Compound  Space group  Case  Method  Remark  Result
HfZrO4  No. 7  defect pair of the O vacancy and a Si dopant on a Hf site, atomically ordered alloy, global-minimum geometry for each charge state q  HSE06  its two charges lie on unlike sites or axes; not checked against measurements  transition level above the valence band top at a hydrostatic volume change of -1.5% (+2/0) 4.247 eV; transition level above the valence band top at a hydrostatic volume change of +1.5% (+2/0) 4.096 eV; transition level above the valence band top at -2% biaxial strain in the (001) plane (+2/0) 4.290 eV; transition level above the valence band top at +2% biaxial strain in the (001) plane (+2/0) 4.113 eV; transition level above the valence band top at -1% strain under uniaxial stress along [100] (+2/0) 4.169 eV; transition level above the valence band top at +1% strain under uniaxial stress along [100] (+2/0) 4.168 eV
m-ZrO2  -  Ge dopant on a Zr site, lowest-energy structure taken separately for each charge  HSE06  not checked against measurements  transition level above the valence band top at a hydrostatic volume change of -1.5% (0/-2) 3.937 eV; transition level above the valence band top at a hydrostatic volume change of +1.5% (0/-2) 3.702 eV; transition level above the valence band top at -2% biaxial strain in the (001) plane (0/-2) 4.224 eV; transition level above the valence band top at +2% biaxial strain in the (001) plane (0/-2) 3.485 eV; transition level above the valence band top at -1% strain under uniaxial stress along [100] (0/-2) 3.889 eV; transition level above the valence band top at +1% strain under uniaxial stress along [100] (0/-2) 3.725 eV